HSE06 ΔSCF on r²SCAN+rVV10 geometries gives an F atom (in HF, which has no bond to the surface; bonded to H; donating an H bond to O) of reacted F2 (split into HF (with H from the slab, with no bond to the surface) and F (on N)) on OH- and NH-covered beta-phase Si₃N₄(0001) (6.0 and 6.0 per nm², respectively) (adsorbed at an areal density of 0.67/nm²) (remark: not checked against measurements; the surface is metastable, as it has a lower form; other products may be lower) a core-level F 1s binding-energy shift (relative to F bonded to F in gaseous F2) of -5.07 eV. r²SCAN predicts that nitrogen incorporated in place of oxygen in an amorphous In-Ga-O network (In-to-Ga ratio of 2 to 1) (O site originally coordinated by Ga (1.90 Å) and three In (2.14, 2.20 and 2.43 Å)) (remark: a learned potential made the glass; not checked against measurements, and a related check on crystals missed; one site in one model) has a transition level above valence band (+1/-1) of 1.03 eV. HSE06 (relaxed in HSE06) gives the molecular O₂ interstitial defect in a-InGaZnO₄ cooled at a rate of 270 K ps⁻¹ (remark: a learned potential made the glass; not checked against measurements, and a related check on crystals missed) a standard deviation over sites beside voids of the effective correlation energy U of 0.38 eV. optB88-vdW//rev-vdW-DF2 predicts that the surface reaction CH₂CH₂CCCHCHC_ads → CHCH₂CCCHCHC_ads + H_ads on single-crystal Ir(211) (remark: not checked against measurements) has a reaction energy (each species adsorbed separately) of -0.19 eV. rev-vdW-DF2 gives the band of the Ge-H stretch of GeH bonded to Ge and two Si (one mode per cell) at the reacting site after the step H2O(g) → OH* + H* (at the two atoms of one dimer (bare Ge and bare Ge)) on otherwise H-covered Si(001)-2×1 (2.4 nm² cell) (remark: the product may have lower forms) a mean length of the stretching bonds of 1.553 Å. transition-state theory on HSE06-D3(BJ)//r²SCAN+rVV10 gives the reaction Si2H6(g) → SiH3* + SiH3* (dissociative adsorption) at the two atoms of one dimer (bare Si and bare Si) on otherwise hydrogen-covered Si₀.₇₅Ge₀.₂₅(001)-(2×1) surface (slab model with a 2.41 nm² lateral cell) (remark: r2SCAN+rVV10 missed its lab check on barriers; one random arrangement of the alloy) a log10 of the rate constant of crossing the barrier in s⁻¹ (from the adsorbed state, 800 °C) of 10.5 and a log10 of the rate constant of crossing the barrier in s⁻¹ (from the adsorbed state, 1000 °C) of 10.8. r²SCAN predicts that a freestanding nanowire (growth direction [111], diameter 0.57 nm) of rhodium aluminide (RhAl) (Pm3̄m) (Al₅Rh₅ per period, 10 atoms in total) (remark: not checked against measurements) has an excess energy over the bulk crystal (0 K) of 1.469 eV/atom and an excess energy per nominal surface area (0 K) of 2.54 J/m². r²SCAN on r²SCAN+rVV10 geometries gives the reaction Si-H + HCl → Si-Cl + H2 of one molecule with one Si-H bond in hydrogenated a-SiCN containing 39 atom % H (Si₃₆N₂₂C₂₈H₅₄ supercell) (at a representative 1.49 Å Si–H bond, with the attacked Si coordinated by 1 H, 2 N and 1 C, and the leaving H by 1 Si) (remark: barely checked against measurements; the glass is a bond-switching model; probably about 0.2 eV too low, to judge by coupled cluster on molecules) a transition-state energy (relative to the free gas and the empty glass) of 1.58 eV and an activation barrier (from the molecule's lowest state beside the bond) of 1.61 eV. r²SCAN on HSE06 geometries predicts that a C-for-O substitution in monoclinic gallium oxide (charge +1, spin 1/2, on the O site with 3 Ga at a mean 1.87 Å, about Cs symmetry, nucleus: O with 4 Ga at 1.91 to 2.07 Å, 2.73 Å from the atom with the most spin, mean of 2 alike) (remark: this charge is never the stable one) has a quadrupole coupling eQVzz/h of ¹⁷O of -1.73 MHz and a net spin on the atom (in its Voronoi cell) of 0.030 electrons. PBEsol (partly with r²SCAN force constants) + T-matrix and Boltzmann transport predicts that an Er-for-Zn substitution in wurtzite zinc oxide (P6₃mc) (defect charge +1, conc. 1E20 cm-3, w/o free-carrier scattering, directional avg.) (remark: the same calculation in r2SCAN missed its lab check on dopants that give free carriers; the defect's scattering is probably a little low) has a lattice thermal conductivity at 200 K of 36.4 W/(m K), a lattice thermal conductivity at 400 K of 20.2 W/(m K) and a lattice thermal conductivity at 600 K of 13.6 W/(m K). PBEsol on HSE06 geometries gives Cu on Si's site in α-quartz SiO2 (P3221) (charge -1, spin 1, about C2 symmetry) a net spin on all the Cu atoms of 0.97 electrons, a net spin on all the O atoms of 0.98 electrons and a net spin on all the Si atoms of 0.04 electrons. GGA-PBEsol gives the band of the bend of OH bonded to two Al and Hf (the lower in wavenumber of 2 such; 2 modes per cell) at the reacting site after the step O-HfCl3* + H2O → O-HfCl2(OH)* + HCl (earlier: HfCl4 binds at O-H and loses Cl as HCl) on hydroxylated α-Al2O3(0001), with 15.3 bridging OH per nm² (1.4 nm² cell) (remark: such values missed their lab check in r2SCAN+rVV10; the product may have lower forms; less sure, as it couples to atoms that were held) a harmonic wavenumber (intensity-weighted mean) of 811 cm-1. RPA+rSE@PBEsol//r²SCAN+rVV10 predicts that SiH3(NMe2) adsorbed on amorphous HfO2 with 6.7 OH per nm² (0.84 intact molecules per nm²) (remark: not checked against measurements; one small patch, and a learned potential made the glass) has an adsorption energy (negative if bound) of -1.12 eV. PBEsol on rescaled r²SCAN geometries predicts that cleavage along the (310) plane of molybdenum (Mo) (Im3̄m) (cut across the 1.00 Å interlayer gap) (remark: not checked against measurements; may be of another magnetic state) has a relaxed work of separation (both faces together, in the 1×1 cell) of 6.96 J/m², a rigid work of separation (both faces together, unrelaxed) of 7.60 J/m² and a peak traction (in rigid separation, estimated at r2SCAN's peak opening) of 41.2 GPa. r²SCAN ΔSCF on r²SCAN+rVV10 geometries predicts that a C atom (bonded to H, N and C; one of 2 alike) of intact adsorbed pyridine on hydroxylated monoclinic ZrO2(-111), with 4.5 bridging OH per nm² (coverage 0.75 per nm²) (remark: its lab check passed, but had no case like this) has a core-level C 1s binding energy (from the vacuum level of the adsorbate-free surface, calibrated to one measured line) of 290.72 eV. ωB97M-V//ωB97X-D3(BJ) gives SF₄⁻ formation by electron attachment to gas-phase SOF₄ with loss of a neutral oxygen atom (remark: not checked against measurements) a thermochemical threshold energy at 0 K of 2.10 eV. PBEsol on r²SCAN geometries predicts that Ni diffusing by the vacancy mechanism in molybdenum disilicide (MoSi₂) (I4/mmm) (substituting for Mo, as a complex with a vacant Mo site) (remark: not checked against measurements; may not be converged with the cell's size) has a solute-vacancy binding energy (positive if they attract) of 0.23 eV. scalar-relativistic ωB97M-V gives an isolated system of one neutral titanium atom and one neutral iodine atom (most stable electronic state found, E = 0 for the dissociated atoms) (remark: not checked against measurements) an interaction energy (1.2 Å apart) of 81.37 eV, an interaction energy (1.3 Å apart) of 55.55 eV, an interaction energy (1.4 Å apart) of 37.70 eV, an interaction energy (1.5 Å apart) of 25.26 eV, an interaction energy (1.6 Å apart) of 16.22 eV and an interaction energy (1.8 Å apart) of 5.606 eV. r²SCAN ΔSCF on r²SCAN+rVV10 geometries gives a Cl atom (bonded to Ti, and to 2 Rh of the surface; one of 2 alike) of intact adsorbed TiCl4 on clean Rh(111) (adsorbed at an areal density of 1.01/nm²) (remark: its lab check passed, but had no case like this) a core-level Cl 2p3/2 binding energy (from the Fermi level, calibrated to one measured line) of 198.70 eV. HSE gives a Si interstitial in 2H-molybdenum diselenide (remark: a lower state may be missing; a charge may not be stable; this method missed its lab check) a transition level above valence band (0/-2) of 1.25 eV and a transition level below conduction band (0/-2) of 0.17 eV. B2GP-PLYP-D3(BJ)//ωB97X-D3(BJ) gives the gas-phase dissociative ionization e⁻ + RuCl2(CO)2 → RuCl2(CO)⁺ + CO + 2 e⁻ (remark: not checked against measurements; a ground state's spin is unsure) a thermochemical threshold energy at 0 K of 11.03 eV. B2GP-PLYP-D3(BJ)//ωB97X-D3(BJ) gives the gas-phase dissociative ionization e⁻ + SeH(NEtMe) → SeH + NEtMe⁺ (rearranged) + 2 e⁻ (remark: not checked against measurements) a thermochemical threshold energy at 0 K of 7.15 eV. ωB97X-D3(BJ) gives gaseous Ru(dmbd)⁻ (doublet, anion of: (2,3-dimethylbutadiene)ruthenium) a shortest Ru-C distance (center to ligand) of 2.051 Å and a longest Ru-C distance (center to ligand) of 2.062 Å. r²SCAN predicts that an Ag-for-Ga substitution in wurtzite gallium nitride has a distance from the Ag atom to its nearest neighbour, N (charge +1) of 2.12 Å, a displacement of the Ag atom from the lattice site (charge +1) of 0.02 Å, a distance from the Ag atom to its nearest neighbour, N (charge 0) of 2.15 Å, a displacement of the Ag atom from the lattice site (charge 0) of 0.04 Å, a distance from the Ag atom to its nearest neighbour, N (charge -1) of 2.14 Å and a displacement of the Ag atom from the lattice site (charge -1) of 0.06 Å. GGA-PBEsol predicts that wurtzite AlN with Gd on 16.7% of the cation sites ((0001) film at -3% biaxial strain, one quasi-random Al40Gd8N48 cell) (remark: not checked against measurements) has a lattice constant a of 3.137 Å and a lattice constant c of 5.225 Å. ωB97M-V//ωB97X-D3(BJ) gives gaseous Mo(iPrCp) (name: (isopropylcyclopentadienyl)molybdenum) an electronic energy of the doublet relative to the sextet of 0.17 eV and an electronic energy of the quartet relative to the sextet of 0.25 eV. RPBE on rescaled rev-vdW-DF2 geometries predicts that the Al-terminated Al₃Ti(110) surface with one Al atom at 4.0 Å depth replaced by Mo (remark: the same calculation in rev-vdW-DF2 missed its lab check on pure metals) has a substitution energy (Mo taken from solid Mo, Al returned to solid Al) of 0.78 eV. r²SCAN gives an In atom (bonded to 6 O; 3.54 Å from the defect) at an O vacancy (charge 0; the missing O was bonded to 2 In, 1 Ga and 1 Zn; nearest metals Ga at 1.6 Å, In at 1.7 Å, Zn at 2.1 Å, In at 2.5 Å and In at 3.5 Å) in amorphous In-Ga-Zn oxide (In:Ga:Zn = 2:3:1) (remark: such values missed their lab check, which had only other elements; a learned potential made the glass) a quadrupole coupling C_Q of ¹¹⁵In of 76 MHz and a field-gradient asymmetry η of 0.87. GGA-PBEsol predicts that Zn/Hf co-doped rocksalt GaN with 8.33% Zn and 8.33% Hf on the cation sites (fully relaxed, single Ga₄₀Zn₄Hf₄N₄₈ SQS) (remark: not checked against measurements) has a lattice constant a of 4.266 Å. CCSD(T)//ωB97X-D3(BJ) predicts that dissociative ionization of gaseous In(SiH₃)₃ to In(SiH₃)₂⁺ + SiH₃ + 2e⁻ by electron impact (remark: not checked against measurements) has a thermochemical threshold energy at 0 K of 8.62 eV. GGA-PBEsol gives P at the Ir/β-Si₃N₄ coincidence phase boundary, (111) plane of Ir against (0001) plane of β-Si₃N₄ (1 solute per 1.60 nm², 25:3 surface unit cell match, twist angle 30°, Si₃N₄ strain 3.2% and 3.2%) (remark: the same calculation in r2SCAN missed its lab check; an idealized interface, with no sites tried inside the Si3N4) a Rice-Wang change in the work of separation per solute atom (negative if embrittling) (solute on the Ir fracture surface) of -1.10 eV. PBE0-D3(BJ)//ωB97X-D3(BJ) gives the In(OH)₂⁺ + Cl + 2e⁻ channel in electron ionization of gaseous InCl(OH)₂ (remark: not checked against measurements) a thermochemical threshold energy at 0 K of 11.41 eV.